Calculated properties

Calculations on NaTl-type LiZn (space group #227) (orientation-averaged, single crystal, diffuse surface scattering (p = 0)) with PBEsol + a Boltzmann size-effect model (remark: not checked against measurements; its bulk resistivity comes from a calculation that missed its lab check) yield a thin-film resistivity at 295 K (5 nm thick) of 14.8 μΩ cm, a thin-film resistivity at 295 K (10 nm thick) of 11.0 μΩ cm, a thin-film resistivity at 295 K (20 nm thick) of 9.00 μΩ cm and a thin-film resistivity at 295 K (50 nm thick) of 7.78 μΩ cm. With r²SCAN + a Boltzmann size-effect model, we obtain for AlB2-type TaB2 (J ⟂ [11-20] within the (0001) surface plane, single crystal, Fuchs-Sondheimer-type diffuse surfaces with p = 0) (remark: not checked against measurements; its bulk resistivity comes from a calculation that missed its lab check) a thin-film resistivity at 295 K (5 nm thick) of 17.5 μΩ cm, a thin-film resistivity at 295 K (10 nm thick) of 14.6 μΩ cm and a thin-film resistivity at 295 K (20 nm thick) of 13.1 μΩ cm. Calculations on Li2PdGa (space group #216) (J ⟂ [10-1] within the (111) surface plane, single crystal, Fuchs-Sondheimer-type diffuse surfaces with p = 0) with r²SCAN + a Boltzmann size-effect model (remark: not checked against measurements; its bulk resistivity comes from a calculation that missed its lab check) yield a thin-film resistivity at 295 K (5 nm thick) of 16.5 μΩ cm, a thin-film resistivity at 295 K (10 nm thick) of 12.5 μΩ cm and a thin-film resistivity at 295 K (20 nm thick) of 10.5 μΩ cm. With r²SCAN + a Boltzmann size-effect model, we obtain for Nb2SnC MAX phase ((11-20) surface orientation, [1-100] transport direction, no grain boundaries, purely diffuse surface scattering) (remark: not checked against measurements; its bulk resistivity comes from a calculation that missed its lab check) a thin-film resistivity at 295 K (5 nm thick) of 22.9 μΩ cm, a thin-film resistivity at 295 K (10 nm thick) of 18.7 μΩ cm and a thin-film resistivity at 295 K (20 nm thick) of 16.3 μΩ cm. Calculations on LuNi2Si2 (space group I4/mmm) ((101) top surface, current in that plane and perpendicular to [010], single crystal with fully diffuse surfaces) with r²SCAN + a Boltzmann size-effect model (remark: not checked against measurements; its bulk resistivity comes from a calculation that missed its lab check) yield a thin-film resistivity at 295 K (5 nm thick) of 20.2 μΩ cm, a thin-film resistivity at 295 K (10 nm thick) of 16.4 μΩ cm and a thin-film resistivity at 295 K (20 nm thick) of 14.5 μΩ cm. Calculations on Heusler Pd2ScAl (space group Fm-3m) ((001) top surface, current along [110], single crystal with fully diffuse surfaces) with r²SCAN + a Boltzmann size-effect model (remark: not checked against measurements; its bulk resistivity comes from a calculation that missed its lab check; the lattice has imaginary phonons at 295 K in one or more functionals) yield a thin-film resistivity at 295 K (5 nm thick) of 27.1 μΩ cm, a thin-film resistivity at 295 K (10 nm thick) of 24.0 μΩ cm and a thin-film resistivity at 295 K (20 nm thick) of 22.5 μΩ cm. With r²SCAN + a Boltzmann size-effect model, we obtain for alpha-Rh2As ((111) surface orientation, [10-1] transport direction, no grain boundaries, purely diffuse surface scattering) (remark: not checked against measurements; its bulk resistivity comes from a calculation that missed its lab check) a thin-film resistivity at 295 K (5 nm thick) of 13.2 μΩ cm, a thin-film resistivity at 295 K (10 nm thick) of 9.16 μΩ cm and a thin-film resistivity at 295 K (20 nm thick) of 6.85 μΩ cm. Calculations on Ni3Sn (space group P63/mmc) (averaged over orientations, single crystal with fully diffuse surfaces) with r²SCAN + a Boltzmann size-effect model (remark: not checked against measurements; its bulk resistivity comes from a calculation that missed its lab check) yield a thin-film resistivity at 295 K (5 nm thick) of 29.6 μΩ cm, a thin-film resistivity at 295 K (10 nm thick) of 22.0 μΩ cm, a thin-film resistivity at 295 K (20 nm thick) of 17.8 μΩ cm and a thin-film resistivity at 295 K (50 nm thick) of 15.2 μΩ cm. Calculations on C15 TiCr2 ((001) surface orientation, [110] transport direction, no grain boundaries, purely diffuse surface scattering) with r²SCAN + a Boltzmann size-effect model (remark: not checked against measurements; its bulk resistivity comes from a calculation that missed its lab check) yield a thin-film resistivity at 295 K (5 nm thick) of 26.4 μΩ cm, a thin-film resistivity at 295 K (10 nm thick) of 20.7 μΩ cm and a thin-film resistivity at 295 K (20 nm thick) of 17.4 μΩ cm. With PBEsol + a Boltzmann size-effect model, we obtain for B2 ScCu (space group #221) (orientation-averaged, single crystal, diffuse surface scattering (p = 0)) (remark: not checked against measurements; its bulk resistivity comes from a calculation that missed its lab check) a thin-film resistivity at 295 K (5 nm thick) of 30.8 μΩ cm, a thin-film resistivity at 295 K (10 nm thick) of 25.7 μΩ cm, a thin-film resistivity at 295 K (20 nm thick) of 23.3 μΩ cm and a thin-film resistivity at 295 K (50 nm thick) of 22.0 μΩ cm. Calculations on CaCo2Si2 (space group #139) (orientation-averaged, single crystal, diffuse surface scattering (p = 0)) with r²SCAN + a Boltzmann size-effect model (remark: not checked against measurements; its bulk resistivity comes from a calculation that missed its lab check) yield a thin-film resistivity at 295 K (5 nm thick) of 27.6 μΩ cm, a thin-film resistivity at 295 K (10 nm thick) of 20.2 μΩ cm, a thin-film resistivity at 295 K (20 nm thick) of 16.1 μΩ cm and a thin-film resistivity at 295 K (50 nm thick) of 13.5 μΩ cm. Calculations on NbPd2 (space group #71) (orientation-averaged, single crystal, diffuse surface scattering (p = 0)) with r²SCAN + a Boltzmann size-effect model (remark: not checked against measurements; its bulk resistivity comes from a calculation that missed its lab check) yield a thin-film resistivity at 295 K (5 nm thick) of 24.0 μΩ cm, a thin-film resistivity at 295 K (10 nm thick) of 18.9 μΩ cm, a thin-film resistivity at 295 K (20 nm thick) of 16.2 μΩ cm and a thin-film resistivity at 295 K (50 nm thick) of 14.6 μΩ cm. With r²SCAN + a Boltzmann size-effect model, we obtain for SrCu2Si2 (space group #139) (orientation-averaged, single crystal, diffuse surface scattering (p = 0)) (remark: not checked against measurements; its bulk resistivity comes from a calculation that missed its lab check) a thin-film resistivity at 295 K (5 nm thick) of 21.9 μΩ cm, a thin-film resistivity at 295 K (10 nm thick) of 16.3 μΩ cm, a thin-film resistivity at 295 K (20 nm thick) of 13.2 μΩ cm and a thin-film resistivity at 295 K (50 nm thick) of 11.3 μΩ cm. Calculations on B27-TiB ((111) surface orientation, [01-1] transport direction, no grain boundaries, purely diffuse surface scattering) with r²SCAN + a Boltzmann size-effect model (remark: not checked against measurements; its bulk resistivity comes from a calculation that missed its lab check) yield a thin-film resistivity at 295 K (5 nm thick) of 31.7 μΩ cm, a thin-film resistivity at 295 K (10 nm thick) of 24.9 μΩ cm and a thin-film resistivity at 295 K (20 nm thick) of 21.4 μΩ cm. Calculations on SrNi3Ge2 (space group #194) (J ⟂ [11-20] within the (0001) surface plane, single crystal, Fuchs-Sondheimer-type diffuse surfaces with p = 0) with r²SCAN + a Boltzmann size-effect model (remark: not checked against measurements; its bulk resistivity comes from a calculation that missed its lab check) yield a thin-film resistivity at 295 K (5 nm thick) of 10.4 μΩ cm, a thin-film resistivity at 295 K (10 nm thick) of 9.41 μΩ cm and a thin-film resistivity at 295 K (20 nm thick) of 8.93 μΩ cm. With RPBE + a Boltzmann size-effect model, we obtain for η2-CuAl (space group C2/m) (averaged over orientations, single crystal with fully diffuse surfaces) (remark: not checked against measurements; its bulk resistivity comes from a calculation that missed its lab check) a thin-film resistivity at 295 K (5 nm thick) of 17.0 μΩ cm, a thin-film resistivity at 295 K (10 nm thick) of 11.6 μΩ cm, a thin-film resistivity at 295 K (20 nm thick) of 8.67 μΩ cm and a thin-film resistivity at 295 K (50 nm thick) of 6.74 μΩ cm.